Formula  Case  Functional  Remark  Result
In-Ga-Zn oxide (amorphous, 1:3:2 metal atomic ratio)  Zn atom (with a share of the trapped electrons; neighbours O at 1.92, 1.92 and 1.98 Å; nearest metal Ga at 2.51 Å; 4.36 Å from the defect) at an O vacancy holding one H (charge -1; as H on metal; the missing O was bonded to 2 In, 1 Ga and 1 Zn; nearest metals In at 2.0 Å, In at 2.2 Å, Ga at 2.2 Å, Zn at 2.3 Å and Ga at 3.5 Å)  r²SCAN  such values missed their lab check; a learned potential made the glass; metals trap two of the electrons, and in HSE06 such forms are almost never as stable as charge +1  ⁶⁷Zn quadrupole coupling constant (C_Q) -13.3 MHz; asymmetry η_Q of the quadrupole coupling tensor 0.14
a-InGaZnO4 obtained at a quenching rate of 3 K ps⁻¹  Zn atom (bonded to 4 O; 3.38 Å from the defect) at interstitial H (charge -1; as a hydroxyl; nearest metals Zn at 2.2 Å, In at 2.6 Å, Ga at 2.6 Å, In at 2.7 Å and In at 2.8 Å)  LAK on r²SCAN geometries  such values missed their lab check; a learned potential made the glass; metals trap two of the electrons, and in HSE06 such forms are almost never as stable as charge +1; includes a lasting rearrangement of the glass  ⁶⁷Zn quadrupole coupling constant (C_Q) -20.4 MHz